Computed values

At the PBEsol level, S2 Te1 Zn3 [P3m1] shows a Hill shear modulus of 29.51 GPa, a Hill Young's modulus EH of 77.05 GPa, an elastic stiffness constant C11 of 112.1 GPa, an elastic stiffness constant C12 of 44.00 GPa and an elastic stiffness constant C13 of 39.37 GPa. According to r2SCAN, Mg3 Se4 Sn1 [P4/mmm] (cell parameters taken from Mg₃SnS₄) has a DOS near EF (about ±0.2 eV) of 0.020 states/eV per atom.